DFT results

r²SCAN gives GaGeLiO$_{6}$Ti (P1, no. 1) an enthalpy of formation of -2.4 eV per atom.

r²SCAN gives CCdHf$_{2}$ (P6$_{3}$/mmc, no. 194) an enthalpy of formation of -0.6 eV per atom.

r²SCAN gives Cu$_{2}$GeO$_{4}$Zn (P2/m, no. 10) an enthalpy of formation of -1.3 eV per atom.

r2SCAN+U predicts that O$_{6}$Rh$_{2}$W (Pbcn, no. 60) has an enthalpy of formation of -1.5 eV per atom.

r²SCAN gives B$_{6}$MoRe$_{2}$ (R$\bar{3}$m, no. 166) an enthalpy of formation of -0.4 eV per atom.

r2SCAN+rVV10 gives Ga$_{2}$InSb$_{3}$ (Cc, no. 9) an enthalpy of formation of -0.2 eV per atom.

r²SCAN gives HfGeBr6 (R3) an enthalpy of formation of -1.2 eV per atom.

r²SCAN gives BaO$_{4}$Zn$_{3}$ (Cmc2$_{1}$, no. 36) an enthalpy of formation of -1.9 eV per atom.

r2SCAN+rVV10 gives Au$_{6}$Pd$_{4}$Po$_{4}$Te$_{7}$ (P$\bar{3}$m1, no. 164) an enthalpy of formation of -0.1 eV per atom.

r²SCAN gives Cu$_{3}$Ge (P6$_{3}$/mmc, no. 194) an enthalpy of formation of 0.0 eV per atom.

r2SCAN+D4 gives CCl$_{2}$Zr$_{2}$ (P$\bar{3}$m1, no. 164) an enthalpy of formation of -1.8 eV per atom.

r2SCAN+rVV10 predicts that AsIn (R3m, no. 160) has an enthalpy of formation of -0.4 eV per atom. In experiments on AsIn (F-43m), the formation enthalpy is -57.8 kJ/mol.

HSE06 predicts that GeSb4SiO7(BO3)2 (P1) has an enthalpy of formation of -1.8 eV per atom.

PBEsol predicts that K2PdO2 (Immm) has an enthalpy of formation of -1.1 eV per atom.

r2SCAN+rVV10 gives ordered Mg$_{0.25}$Hg$_{0.75}$Te (I$\bar{4}$2m, no. 121) an enthalpy of formation of -0.4 eV per atom.

r²SCAN predicts that GeOs$_{2}$Si$_{2}$ (Pbcn, no. 60) has an enthalpy of formation of -0.3 eV per atom.

HSE06 predicts that Ge$_{7}$O$_{16}$Ti (Cmmm, no. 65) has an enthalpy of formation of -1.9 eV per atom.

r²SCAN predicts that InLuSe$_{2}$ (R$\bar{3}$m, no. 166) has an enthalpy of formation of -1.4 eV per atom.

rev-vdW-DF2 predicts that Pb$_{4}$PdS$_{4}$ (R3m, no. 160) has an enthalpy of formation of -0.5 eV per atom.

r²SCAN predicts that CrF$_{2}$ (P4$_{2}$/mnm, no. 136) has an enthalpy of formation of -2.7 eV per atom. In experiments on CrF2 (P21/c), the formation enthalpy is -757 kJ/mol (298 K).

HSE06 gives HfPo2O6 (Immm) an enthalpy of formation of -1.7 eV per atom.

r2SCAN+U predicts that F$_{4}$FeMg (Cmmm, no. 65) has an enthalpy of formation of -3.2 eV per atom.

PBEsol gives Hf$_{2}$HgOs$_{5}$Ti$_{4}$ (P4/mmm, no. 123) an enthalpy of formation of -0.6 eV per atom.

r2SCAN+rVV10 gives Zn2GeP2Te (I-4m2) an enthalpy of formation of -0.3 eV per atom.

r²SCAN predicts that rhombohedral NdNiAl$_{4}$Ge$_{2}$ (R$\bar{3}$m) has an enthalpy of formation of -0.6 eV per atom.

vdW-DF3-opt2 gives Bi$_{3}$Li$_{4}$ (Immm, no. 71) an enthalpy of formation of -0.4 eV per atom.

r²SCAN predicts that Au$_{5}$CuZr$_{3}$ (I4mm, no. 107) has an enthalpy of formation of -0.5 eV per atom.

r²SCAN predicts that GePS (Pnma, no. 62) has an enthalpy of formation of -0.2 eV per atom.

r²SCAN predicts that KCaCrO4F (P21/c) has an enthalpy of formation of -2.7 eV per atom.

r²SCAN predicts that Al$_{2}$As$_{4}$SeSnZn$_{2}$ (I$\bar{4}$m2, no. 119) has an enthalpy of formation of -0.5 eV per atom.

r²SCAN predicts that As$_{3}$Ba$_{2}$Ca$_{2}$F$_{5}$Zn$_{3}$ (R$\bar{3}$m, no. 166) has an enthalpy of formation of -2.5 eV per atom.

r2SCAN+rVV10 predicts that S$_{4}$W (Ibam, no. 72) has an enthalpy of formation of -0.2 eV per atom.